When the (110) surface plane of AgCu₅Zn₄ (P4/mmm) (8.3 Å film) is calculated with r2SCAN meta-GGA (remark: doubtful: the cells may differ in a second way, such as a distortion that only some of them made, so their differences needn't come from the stated change), the density of electronic states g(E) within roughly 0.2 eV on either side of the Fermi level is 0.332 states/eV per atom. When the (110) surface plane of SrLa₂Ag (P4mm) (8.0 Å film) is calculated with v2-sregTM, the density of electronic states g(E) within roughly 0.2 eV on either side of the Fermi level is 1.257 states/eV per atom. We ran HSE12s on a (100) film of MnAu3 (about 8 Å thick, with Cu for the outermost Au) and found that its density of electronic states g(E) within roughly 0.2 eV on either side of the Fermi level is 0.357 states/eV per atom, its spin polarization near the Fermi level is -19.70 % and its max. atomic spin moment ms is 4.660 μ_B. We ran SCAN+rVV10 on TiNb₂Mo₄Al (R3̄m) and found that its density of electronic states g(E) within roughly 0.2 eV on either side of the Fermi level is 0.894 states/eV per atom. When KErTe₂ (R3̄m) is calculated with r2SCAN meta-GGA (remark: doubtful), the density of electronic states g(E) within roughly 0.2 eV on either side of the Fermi level is 1.267 states/eV per atom. When the (110) surface of RuPdGa2 (Fm-3m) (4.3 Å film) is calculated with HSEsol, the density of electronic states g(E) within roughly 0.2 eV on either side of the Fermi level is 0.411 states/eV per atom. We ran MS0 on Cs₂TaBr₆ (P3̄m1) and found that its density of electronic states g(E) within roughly 0.2 eV on either side of the Fermi level is 1.199 states/eV per atom. We ran MGGAC on HfZr2 (P6/mmm) and found that its density of electronic states g(E) within roughly 0.2 eV on either side of the Fermi level is 0.602 states/eV per atom and its mean Fermi velocity ⟨vF⟩ is 3.561 10⁵ m/s.